| Formula | Space group | Functional | Result |
|---|---|---|---|
| ThPu2N4 | Cmcm | DFT-r2SCAN | ρλ along the worst axis 380 ×10⁻¹⁶ Ω m²; transport spin polarisation 100 % |
| CrHfLi2S4 | No. 10 | DFT-r2SCAN | ρλ along the worst axis 109 ×10⁻¹⁶ Ω m² |
| La2Ga2Al | P4/mbm | DFT-r2SCAN | ρλ along the worst axis 22.1 ×10⁻¹⁶ Ω m² |
| Co8Hf3Mn | No. 160 | DFT-r2SCAN | ρλ along the worst axis 17.2 ×10⁻¹⁶ Ω m²; transport spin polarisation 25 % |
| PdPt3Si2 | No. 26 | DFT-r2SCAN | ρλ along the worst axis 53.6 ×10⁻¹⁶ Ω m² |
| AgGa2Zn5 | No. 139 | DFT-r2SCAN | ρλ along the worst axis 10.6 ×10⁻¹⁶ Ω m² |
| Au3Ca2Y2 | No. 166 | DFT-r2SCAN | ρλ along the worst axis 23.2 ×10⁻¹⁶ Ω m² |
| La3RhC4 | C2/m | DFT-r2SCAN | ρλ along the worst axis 64.2 ×10⁻¹⁶ Ω m² |
| CoNiPd | No. 12 | DFT-r2SCAN | ρλ along the worst axis 13.1 ×10⁻¹⁶ Ω m²; transport spin polarisation 52 % |
| KCo2In9 | P6/mmm | DFT-r2SCAN | ρλ along the worst axis 51.1 ×10⁻¹⁶ Ω m² |
| Au2Ga2Sr | No. 129 | DFT-r2SCAN | ρλ along the worst axis 29.7 ×10⁻¹⁶ Ω m² |
| AgMg2Pd6 | No. 136 | DFT-r2SCAN | ρλ along the worst axis 32.6 ×10⁻¹⁶ Ω m² |